Calculated properties

With r²SCAN on HSE06 geometries, we obtain for Mn on Si's site in zinc-blende SiGe (F-43m) (an ordered alloy, charge 0, spin 3/2, about C3v symmetry, nucleus: Mn with 4 Ge at 2.45 to 2.51 Å, part of the defect and with the most spin) (remark: transition-metal guests' couplings missed their lab check; may be spin-contaminated; sensitive to the k-mesh; the orbital term is left out, and may be large) an A$_{iso}$(⁵⁵Mn) of 22.9 MHz and a dipolar part T of the ⁵⁵Mn hyperfine interaction (A∥ = a$_{iso}$ + 2T) of 13.0 MHz.
With hybrid DFT (HSE06), we obtain for an O vacancy adjacent to a C atom occupying an O lattice site (V$_{O}$–C$_{O}$) in HfO$_2$ (Pca2$_1$, No. 29) (charge +1, spin 1/2, on the O site with 4 Hf at a mean 2.18 Å and the O site with 4 Hf at a mean 2.18 Å, about C1 symmetry, nucleus: C with 4 Hf at 2.15 to 2.44 Å, part of the defect and with the most spin) (remark: this charge is never the stable one; the electron may be partly the host's own) a ¹³C Fermi contact term a of 39.5 MHz, a ¹³C anisotropic hyperfine parameter b (A∥ = a + 2b) of 57.8 MHz, a local spin population from Voronoi analysis of 0.694 electrons, a l = 0 projected spin population in the atom's PAW sphere of 0.017 electrons and a site-projected net spin of p character (PAW sphere) of 0.338 electrons.
Calculations on N on O's site next to Y on Hf's site in HfSiO4 (I41/amd) (in its lowest form at each charge) with hybrid DFT (HSE06) (remark: the pair may not be bound; the supercell may bias an open shell's anisotropy; not checked against measurements) yield a Fermi level above E$_V$ at which the stable charge state changes between 0 and -1, for a hydrostatic volume change of -1.5% of 2.012 eV, a Fermi level above E$_V$ at which the stable charge state changes between 0 and -1, for a hydrostatic volume change of +1.5% of 2.000 eV, a (0/-1) charge transition level above the VBM at -2% biaxial strain in the (001) plane of 2.016 eV, a (0/-1) charge transition level above the VBM at +2% biaxial strain in the (001) plane of 1.992 eV, a (0/-1) charge transition level above the VBM at -1% strain under uniaxial stress along [100], most favorable defect orientation of 2.021 eV and a (0/-1) charge transition level above the VBM at +1% strain under uniaxial stress along [100], most favorable defect orientation of 2.018 eV.
Calculations on SiI$_2$OCH$_3$(ads) → CH$_3$O(ads) + SiI$_2$(ads) on HfSi(210) (Si termination, cell axes b < c < a) with RPBE//rev-vdW-DF2 yield an activation barrier relative to the adsorbed reactant of 0.56 eV.
Calculations on an In atom (bonded to 6 O; 3.25 Å from the defect) at an O vacancy holding one H (charge -1; as H on metal; the missing O was bonded to 1 In and 3 Ga; nearest metals Ga at 1.7 Å, Ga at 1.9 Å, Ga at 2.2 Å, In at 2.5 Å and Ga at 3.4 Å) in a-InGaO (In:Ga = 1:2) with LAK on r²SCAN geometries (remark: such values missed their lab check, which had only other elements; a learned potential made the glass; it may ionize in a larger cell; metals trap two of the electrons, and in HSE06 such forms are almost never as stable as charge +1) yield a ¹¹⁵In quadrupolar coupling constant C_Q of -170 MHz.
With CCSD(T)//ωB97X-D3(BJ), we obtain for the gas-phase dissociative ionization e⁻ + AsMe2(OtBu) → AsMe2⁺ + OtBu + 2 e⁻ (remark: not checked against measurements) an E$_{th}$ (thermochemical, 0 K) of 11.10 eV.
With DFT-PBEsol, we obtain for a single Co adatom on the Ta(110) surface alloy with 25 at.% Ge in the outermost layer (remark: the same calculation in r2SCAN+rVV10 missed its lab check on metal adatoms; the adatom is metastable, as it's lower once it enters or rearranges the surface; the clean slab's structure differs between functionals; the added element's arrangement is assumed) an adsorption energy relative to the free atom (negative = bound) of -5.532 eV.
Calculations on a Mg atom occupying a B lattice site adjacent to a Mg atom occupying a B lattice site (Mg$_{B}$–Mg$_{B}$) in cubic BN (charge -1, spin 1/2, about C2v symmetry, nucleus: Mg with 4 N at 1.82 to 1.86 Å, part of the defect, 1.86 Å from the atom with the most spin, mean of 2 alike) with hybrid DFT (HSE06) (remark: the isotropic part lacks core polarization) yield a ²⁵Mg HFC principal component A$_{ii}$ (smallest in magnitude) of 1.68 MHz, a principal value of A(²⁵Mg) with the second-largest magnitude of 7.93 MHz and a ²⁵Mg HFC principal component A$_{ii}$ (largest in magnitude) of 8.06 MHz.
Calculations on the gas-phase dissociation GeH3(SMe)⁺ → GeH3 + SMe⁺ (rearranged) with ωB97M-V//ωB97X-D3(BJ) (remark: not checked against measurements) yield a ΔE$_{diss}$(0 K) of 2.27 eV.
Calculations on CH3 adsorbed on Mo(110) precovered with 1.7 C6H6 per nm² (1.75 nm² cell) with RPBE//rev-vdW-DF2 (remark: the same calculation in rev-vdW-DF2 missed its lab check on clean surfaces) yield an adsorbate binding energy (negative = attractive) of -1.84 eV.
Calculations on an O vacancy near the interface of GeO2 on Ge(110) (4.4 Å into the amorphous GeO2 from interface 1, at a site bonded to 2 Ge) with TASK (remark: one site in one model; the same calculation in HSE06 missed its lab check) yield an effective U for charge state +1 of -0.99 eV.
Calculations on an O atom (bonded to 2 Si at 1.62 to 1.69 Å with an angle of 158°; 2.4 Å from the defect's centre; 2.2 Å into the amorphous SiO2 from the SiO2/Hf0.5Zr0.5O2 interface nearest the channel's lower face) at an O vacancy (charge 0; 0.1 Å into the amorphous Hf0.5Zr0.5O2 from the SiO2/Hf0.5Zr0.5O2 interface nearest the channel's lower face) in a stack of Hf$_{0.5}$Zr$_{0.5}$O$_2$/SiO$_2$ gate stack on Si(001) with r²SCAN ΔSCF on HSE06 geometries (remark: atoms' shifts narrowly missed their lab check; one small model of the interface) yield an O 1s BE shift vs. the mean BE inside defect-free a-SiO$_2$ on the channel's top surface of -0.66 eV.
With r²SCAN+rVV10, we obtain for a single Fe adatom on bare MgO(100) (remark: this method missed its lab check on barriers) an E$_a$ for hopping along the fast-diffusion direction of 0.838 eV.
With HISS, we obtain for near-interfacial O_i defect in an a-Al$_2$O$_3$/a-SiO$_2$ stack (0.9 Å from interface 2 on the amorphous Al$_2$O$_3$ side, Fermi level at the a-Al$_2$O$_3$ VBM, O$_2$ molecules as reference, 4 Al neighbours (q = +2), 4 Al neighbours (q = -2)) (remark: one site in one model; the defect moves or rebonds away from this site; an unsure charge correction; not checked against measurements) a defect formation energy E$_f$ for q = +2 of -0.81 eV.
With PBEsol on HSE06 geometries, we obtain for the F interstitial adjacent to a vanadium atom occupying a Si lattice site in 4H-SiC (4H polytype, charge -2, spin 1, on the hexagonal site of Si, about Cs symmetry, nucleus: Si with 4 C at 1.84 to 1.89 Å, 3.08 Å from the atom with the most spin, mean of 3 alike) a local spin population from Voronoi analysis of 0.016 electrons.
With LAK on r²SCAN geometries, we obtain for an O atom (bonded to 1 In, 2 Ga and 1 Zn; 2.93 Å from the defect) at an O vacancy with one H 3.6 Å away (charge -1; as H on metal; the missing O was bonded to 1 Ga and 3 Zn; the metals nearest to the vacant site are Zn at 1.2 Å, Ga at 1.6 Å, Zn at 2.4 Å, Ga at 3.0 Å and Ga at 3.5 Å) in In-Ga-Zn oxide (amorphous, 1:3:2 metal atomic ratio) (remark: such values missed their lab check; a learned potential made the glass; metals trap two of the electrons, and in HSE06 such forms are almost never as stable as charge +1) a nuclear quadrupole coupling constant C_Q of ¹⁷O of -2.37 MHz.
With r²SCAN on r²SCAN+rVV10 geometries, we obtain for a surface Zn atom (bonded to 4 O; 1.3 Å below the adsorbate-free surface's top heavy atom; one of 4 alike) beside intact adsorbed HfCp(NMe2)3 on hydroxylated wurtzite ZnO(0001) (5.6 bridging OH/nm²) (adsorbate coverage of 0.92 per nm²) (remark: the slab has an unscreened polarization field; partly dissociated, with a bond stretched by over 18%; a bond of the surface opens) an initial-state Bader charge of Zn (no core hole) of 1.29 e.
With optB88-vdW//rev-vdW-DF2, we obtain for the reaction Mo(PF3)* → Mo* + PF3* on Si-terminated Mo5Si3(110) (remark: this method puts whole depositions too far uphill; a ligand is bound by another atom than usual) a reaction energy at infinite separation of the adsorbed species of 0.34 eV.
Calculations on a freestanding nanowire (growth direction [100], diameter 0.47 nm) of Ru$_2$Al$_3$ (I4/mmm, No. 139) (4 atoms per unit cell, composition Al$_2$Ru$_2$, T = 300 K, transport along the wire axis) with RPBE on rescaled r²SCAN geometries (remark: not checked against measurements; functionals differ widely on its moments) yield a conductance in the ballistic limit of 3.46 G₀, a ballistic Landauer conductance per cross-sectional area G/A of 1.49 ×10¹⁵ S/m², a ballistic conductance per unit area relative to bulk of 3.12, a relative conductivity σ/σ$_{bulk}$ (constant-τ approximation, same τ for both) of 2.94 and a G↑/(G↑ + G↓) in the ballistic limit (↑ = majority spin) of 43 %.
Calculations on a Ba substitutional (Ba$_{C}$) in cubic diamond (C) (charge state -2, free-carrier scattering neglected) with r²SCAN + T-matrix and Boltzmann transport (remark: this method missed its lab check on dopants that give free carriers; rough, as it's largely extrapolated to long waves) yield a k$_L$ (300 K, defect conc. 1e21 cm⁻³) of 81.7 W/(m K).
With LAK on r²SCAN geometries, we obtain for an In atom (bonded to 5 O; 2.64 Å from the defect) at an O vacancy holding two H (charge +2; as one H on metal and a hydroxyl; the missing O was bonded to 2 In and 2 Zn; nearest metals In at 1.9 Å, Zn at 2.1 Å, Zn at 2.2 Å, In at 2.6 Å and Zn at 3.7 Å) in In-Ga-Zn oxide (amorphous, 5:1:3 metal atomic ratio) (remark: such values missed their lab check, which had only other elements; a learned potential made the glass) a ¹¹⁵In quadrupolar coupling constant C_Q of 201 MHz.
Calculations on the dissociation of adsorbed CHCHCHCHCCHCH into adsorbed CHCHCCHCHCHC and H on Ni/Si-terminated NiSi(010) (b < a < c setting) with harmonic transition-state theory on rev-vdW-DF2 (remark: this method missed its lab check on barriers) yield a log10 k$_{fwd}$ (s⁻¹) at 200 °C of 4.0, a log10 k$_{fwd}$ (s⁻¹) at 300 °C of 5.6 and a log10 k$_{fwd}$ (s⁻¹) at 400 °C of 6.7.
Calculations on an O vacancy near the interface of SiO$_2$ deposited on the polar faces of GaN (6.1 Å into the amorphous SiO2 from interface 1, the Ga face, (0001), of GaN against SiO2, total charge 0, reaction: Si-Si + H2 → Si-H + H-Si) with DFT (r2SCAN) (remark: one path at one site in one model; may include a change elsewhere in the stack; only H's modes are counted; not checked against measurements) yield a change in forward barrier height due to zero-point energy, for hydrogen of 0.051 eV, a change in forward barrier height due to zero-point energy, deuterated of 0.036 eV, a zero-point energy correction to the reverse barrier for hydrogen of -0.084 eV, a change in reverse barrier height due to zero-point energy, D case of -0.059 eV, a reaction ZPE change, products minus reactants, with ¹H of 0.134 eV and a reaction-energy shift from zero-point motion for ²H of 0.095 eV.
With DFT (r2SCAN), we obtain for C occupying Si sites at the coincidence-lattice interface of tetragonal MoSi$_2$(110) against N-terminated TiN(111) (solute replacing Si, d = 2.0 Å from the interface plane, solute density 1/0.71 nm⁻², coincidence cell 4:9, twist 0.1°, ε(TiN) = 0.9%, 0.6%) (remark: not checked against measurements; an idealized interface, with no sites tried inside the TiN; the solute relaxes over 1 Å off that site) a ΔE$_{seg}$ from a substitutional site in bulk MoSi$_2$ (negative = attractive) of -1.08 eV.
Calculations on an In atom (bonded to 4 O; 3.95 Å from the defect) at an O vacancy holding two H (charge 0; as two H on metals; the missing O was bonded to 3 In; nearest metals In at 1.9 Å, In at 2.1 Å, In at 2.3 Å, In at 3.1 Å and Ga at 3.4 Å) in In-Ga-Zn oxide (amorphous, 2:1:1 metal atomic ratio) with LAK on r²SCAN geometries (remark: such values missed their lab check, which had only other elements; a learned potential made the glass) yield a ¹¹⁵In quadrupolar coupling constant C_Q of 131 MHz.
With r²SCAN+rVV10, we obtain for the reaction Ga(OCH3)* + F* + CH3OH(g) → Ga(OCH3)2* + HF(g) at the added Ga atom (originally bonded to 6 F) on GaF$_3$(01-12) carrying one additional GaF$_3$ formula unit (lateral cell area of 2.01 nm²) (remark: not checked against measurements; a state may be metastable) a reaction energy ΔE for taking up the ligand of -0.18 eV.
Calculations on gaseous SnF(OH)3 (name: fluorotrihydroxotin) with binary-encounter-Bethe (BEB) theory on G0W0 levels//ωB97X-D3(BJ) (remark: not checked against measurements) yield an electron-impact total ionization cross section (TICS) at 15 eV of 0.557 Å², an electron-impact total ionization cross section (TICS) at 20 eV of 2.47 Å², an electron-impact total ionization cross section (TICS) at 30 eV of 5.65 Å², an electron-impact total ionization cross section (TICS) at 50 eV of 8.79 Å², an electron-impact total ionization cross section (TICS) at 70 eV of 9.89 Å² and an electron-impact total ionization cross section (TICS) at 100 eV of 10.2 Å².
With DFT-PBEsol, we obtain for the band of the Ge-Si stretch of SiH2 bonded to C and Ge (one mode per cell) at the reacting site after the step SiH3CH3(g) → SiH2CH3* + H* (at two bonded surface atoms (bare Ge and bare Ge)) on H-terminated Si(110) (apart from the reaction site) (lateral cell size 1.3 nm²) (remark: the product may have lower forms) an avg. bond length (stretching bonds) of 2.393 Å.
With r²SCAN-D4//ωB97X-D3(BJ), we obtain for the homogeneous gas reaction SiF$_4$ + SiF$_2$ → SiF$_3$SiF$_3$ (bond insertion) (remark: the same calculation in ωB97M-V missed its lab check on activation energies) a singlet TS enthalpy relative to isolated reactants (T = 298 K) of 57.8 kJ mol⁻¹.
With RPBE ΔSCF on r²SCAN+rVV10 geometries, we obtain for an O atom (in C4O4W; bonded to C, and to 3 W of the surface) of the adsorbed product of the step W(CO)5* → W(CO)4* + CO* (earlier: W(CO)6 dissociates at its bond to CO) on bare W(110) surface (adsorbate coverage of 0.88 per nm²) (remark: its lab check passed, but had no case like this; the product may have lower forms) a BE(O 1s) relative to the Fermi edge with single-line experimental calibration of 531.78 eV.
With HSE06+D3(BJ), we obtain for interstitial O near the interface of amorphous HfO2 on monolayer WS2 (0.3 Å into the monolayer WS2 from interface 1, bonded to 3 Hf at charge +1, bonded to 3 Hf at charge -2) (remark: one site in one model; its depth differs with its charge) a total spin magnetisation in charge state -2 of 0.00 Bohr magnetons, a closest-neighbor bond length of the O atom, to Hf, charge state -2 of 2.063 Å and an IAO atomic charge of O for the defect in charge state -2 of -0.77 e.
Calculations on a gain peak (mostly the antisymmetric C-H stretch of CH3 bonded to N; the lower in wavenumber of 2 such) in the infrared difference spectrum (after less before, reacting groups only, field normal to the surface, 20 cm-1 line width) of the step SiMe3(NMe2) → SiMe3* + NMe2* on bare InP(110) (1.5 nm² cell) with r²SCAN+rVV10 (remark: not checked against measurements; the product may have lower forms) yield an integrated absorption intensity A gained per cell, as for one IR line of equal height of 63 km/mol.